Task: estimate the r2SCAN+SOC result for the (1 0 1) face of Mg2Pt (I4/mcm, tetragonal) (film thickness 10.5 Å).
Answer: theoretical band gap Eg 0.00 eV

Task: estimate the TASK result for the (10-11) face of SrMg2H6 (P-31m, trigonal) (film thickness 10.0 Å).
Answer: CBM depth below vacuum 0.55 eV

Q: What does SevenNet-0 (machine-learned potential) give for CoTeI (P21/m) (remark: doubtful: it includes the strain energy of another functional's geometry)?
A: The formation energy from the elements is -0.18 eV atom⁻¹.

Task: estimate the r²SCAN result for the neutral N vacancy (V_N) (site 1 of 3) in Ta3W2N5 (P-6m2, hexagonal) (40-atom simulation cell).
Answer: avg. 1NN radial relaxation around the defect (+ outward, − inward) -0.023 Å and maximum displacement of a host atom from its unrelaxed position 0.045 Å

Task: estimate the GGA-PBEsol result for SrNi2Sb2 (P4/nmm).
Answer: electronic DOS in a window of about ±0.2 eV centered on the Fermi energy 0.617 states/eV per atom

Task: estimate the GGA-PBEsol result for RaFAt (P4/nmm, tetragonal).
Answer: effective mass of electrons 0.19 m0

Q: What does r2SCAN+D3(BJ) give for an atomically thin sheet of Sn4GeS4Se6 (Cm, monoclinic) (N = 2 layers)?
A: The CBM depth below vacuum is 5.48 eV.

Task: estimate the r²SCAN result for Ni4Ag5 (I4/mmm, tetragonal).
Answer: electronic DOS in a window of about ±0.4 eV centered on the Fermi energy 0.660 states/eV per atom, spin polarization ratio near the Fermi energy -51.93 % and maximum spin magnetic moment on a single atom 0.646 Bohr magnetons

Task: estimate the optPBE-vdW result for neutral Na on the Bi site (Na_Bi) in NaSc2BiO6 (R3, rhombohedral) (40-atom simulation cell).
Answer: M_tot per cell 4 Bohr magnetons and maximum spin magnetic moment on a single atom 0.621 Bohr magnetons

Q: What does r2SCAN+SOC give for the (1 1 0) face of TiMo2 (I4/mmm, tetragonal) (film thickness 11.0 Å)?
A: The electronic DOS in a window of about ±0.2 eV centered on the Fermi energy is 0.852 states/eV per atom.

Q: What does HSE give for the (1 0 1) face of Sc5RhAg4 (P4/mmm, tetragonal) (film thickness 13.0 Å)?
A: The work function is 3.39 eV.

Q: What does GGA-PBEsol give for La2P2SeS (Pnma)?
A: The effective mass of electrons is 0.33 m0.

Q: What does GGA-PBEsol give for LaNiPt3Ga6 (P-6m2)?
A: The mean atomic volume is 16.4 Å3/atom.

Task: estimate the r²SCAN result for a neutral Hg-on-Zn antisite (next to 2 S and 2 Se) in Hg2Zn2S3Se (Pm) (32-atom cell, from the pure elements).
Answer: E_f 1.41 eV

Task: estimate the r²SCAN result for the neutral Ag vacancy (V_Ag) (site 2 of 3) in Ca2Ag4Zn3Al (P-4m2, tetragonal) (30-atom simulation cell).
Answer: avg. 1NN radial relaxation around the defect (+ outward, − inward) -0.066 Å and maximum displacement of a host atom from its unrelaxed position 0.160 Å

Q: What does r2SCAN+SOC give for a neutral H interstitial (H_i) in TiHf2NbC4 (P2/m, monoclinic) (32-atom simulation cell)?
A: The electronic DOS in a window of about ±0.4 eV centered on the Fermi energy is 0.242 states/eV per atom.